VO2 (space group I4/m), (101) surface, 8.1 Å film by r2SCAN meta-GGA → mean nearest-neighbour (NN) spacing 1.773 angstrom, height difference between the highest and lowest nuclei in the film 7.733 angstrom, shortest interatomic contact 1.656 angstrom
Ru6ZrSc5 (space group Immm), (001) slab, 13.5 Å film by r2SCAN meta-GGA → mean nearest-neighbour (NN) spacing 2.727 angstrom, height difference between the highest and lowest nuclei in the film 11.30 angstrom, shortest interatomic contact 2.702 angstrom
TiNiAl6 (space group C2/m), (010) surface, 3.9 Å film by GGA-PBEsol → mean nearest-neighbour (NN) spacing 2.494 angstrom, height difference between the highest and lowest nuclei in the film 2.489 angstrom, shortest interatomic contact 2.414 angstrom
Mg2La8In (space group C2/m), (001) surface, 15.2 Å film by r2SCAN meta-GGA → mean nearest-neighbour (NN) spacing 3.359 angstrom, height difference between the highest and lowest nuclei in the film 13.64 angstrom, shortest interatomic contact 3.241 angstrom
Rh2Zn (space group I4/mmm), (001) surface, 16.4 Å film by r2SCAN meta-GGA → mean nearest-neighbour (NN) spacing 2.630 angstrom, height difference between the highest and lowest nuclei in the film 14.49 angstrom, shortest interatomic contact 2.601 angstrom
Al5NP3As (space group Imm2), (100) slab, 7.5 Å film by GGA-PBEsol → mean nearest-neighbour (NN) spacing 2.209 angstrom, height difference between the highest and lowest nuclei in the film 7.080 angstrom, shortest interatomic contact 1.865 angstrom
NiCo2W, thin (100)-oriented layer, about 9 Å thick ({110} on the underlying tetragonal axes), with Fe for the outermost Co by GGA-PBEsol → mean nearest-neighbour (NN) spacing 2.475 angstrom, vertical distance between the top and bottom atoms 7.204 angstrom, nearest-neighbor distance between a substituted site and the rest of the film 2.439 angstrom
Pd2Zn5 (space group P4/mbm), (100) surface, 8.7 Å film by r2SCAN meta-GGA → mean nearest-neighbour (NN) spacing 2.543 angstrom, height difference between the highest and lowest nuclei in the film 8.005 angstrom, shortest interatomic contact 2.478 angstrom
Pb3SeTe2 (space group Pmmn), (100) surface, 4.5 Å film by r2SCAN meta-GGA → mean nearest-neighbour (NN) spacing 2.928 angstrom, height difference between the highest and lowest nuclei in the film 2.404 angstrom, shortest interatomic contact 2.807 angstrom
GeSiCSn (space group Pmm2), (100) slab, 5.4 Å film by r2SCAN meta-GGA → mean nearest-neighbour (NN) spacing 2.079 angstrom, height difference between the highest and lowest nuclei in the film 4.663 angstrom, shortest interatomic contact 1.398 angstrom
Sr2Sb (space group I4/mmm), (100) slab, 7.4 Å film by r2SCAN meta-GGA → mean nearest-neighbour (NN) spacing 3.385 angstrom, height difference between the highest and lowest nuclei in the film 6.341 angstrom, shortest interatomic contact 3.213 angstrom
Nb2Fe2O7 (space group C2/m), (010) slab, 4.0 Å film by r2SCAN meta-GGA → mean nearest-neighbour (NN) spacing 1.898 angstrom, height difference between the highest and lowest nuclei in the film 2.911 angstrom, shortest interatomic contact 1.829 angstrom
PtLaSbO6 (space group P312), (11-20) slab, 10.5 Å film by HSE06 hybrid DFT → mean nearest-neighbour (NN) spacing 1.988 angstrom, height difference between the highest and lowest nuclei in the film 9.765 angstrom, shortest interatomic contact 1.869 angstrom
β-BiFeO3 (space group Pnma), (001) surface, 8.1 Å film by GGA-PBEsol (remark: not the ground state) → mean nearest-neighbour (NN) spacing 1.972 angstrom, height difference between the highest and lowest nuclei in the film 7.202 angstrom, shortest interatomic contact 1.835 angstrom
AlInPt2Mg4 (space group P-6m2), (11-20) slab, 11.2 Å film by r2SCAN meta-GGA → mean nearest-neighbour (NN) spacing 2.657 angstrom, height difference between the highest and lowest nuclei in the film 9.897 angstrom, shortest interatomic contact 2.425 angstrom
Ga2V3, thin (100)-oriented layer, about 10 Å thick, with In for the outermost Ga by GGA-PBEsol → mean nearest-neighbour (NN) spacing 2.489 angstrom, vertical distance between the top and bottom atoms 9.553 angstrom, nearest-neighbor distance between a substituted site and the rest of the film 2.724 angstrom
Co2AgCu (space group R-3m), (11-20) surface, 6.5 Å film by r2SCAN meta-GGA → mean nearest-neighbour (NN) spacing 2.445 angstrom, height difference between the highest and lowest nuclei in the film 5.868 angstrom, shortest interatomic contact 2.307 angstrom
Fe2RuZr3 (space group P4/mmm), (101) slab, 6.0 Å film by GGA-PBEsol → mean nearest-neighbour (NN) spacing 2.555 angstrom, height difference between the highest and lowest nuclei in the film 4.644 angstrom, shortest interatomic contact 2.500 angstrom
In6Y, thin (100)-oriented layer, about 10 Å thick, with Sn for the outermost In by GGA-PBEsol → mean nearest-neighbour (NN) spacing 2.893 angstrom, vertical distance between the top and bottom atoms 9.020 angstrom, nearest-neighbor distance between a substituted site and the rest of the film 2.929 angstrom
Sn2Ge3S2Se3 (space group Cm), (010) surface, 4.0 Å film by GGA-PBEsol → mean nearest-neighbour (NN) spacing 2.536 angstrom, height difference between the highest and lowest nuclei in the film 2.348 angstrom, shortest interatomic contact 2.407 angstrom
VGe (space group P213), (001) surface, 7.2 Å film by r2SCAN meta-GGA → mean nearest-neighbour (NN) spacing 2.465 angstrom, height difference between the highest and lowest nuclei in the film 5.863 angstrom, shortest interatomic contact 2.357 angstrom
InAlTe2 (space group R3m), (11-20) surface, 8.1 Å film by r2SCAN meta-GGA → mean nearest-neighbour (NN) spacing 2.827 angstrom, height difference between the highest and lowest nuclei in the film 7.755 angstrom, shortest interatomic contact 2.640 angstrom
Zn3Ru, thin (100)-oriented layer, about 7 Å thick, with Cd for the outermost Zn by GGA-PBEsol → mean nearest-neighbour (NN) spacing 2.590 angstrom, vertical distance between the top and bottom atoms 6.880 angstrom, nearest-neighbor distance between a substituted site and the rest of the film 2.721 angstrom
RhKF6 (space group R-3m), (11-20) slab, 7.5 Å film by r2SCAN meta-GGA → mean nearest-neighbour (NN) spacing 1.984 angstrom, height difference between the highest and lowest nuclei in the film 6.553 angstrom, shortest interatomic contact 1.854 angstrom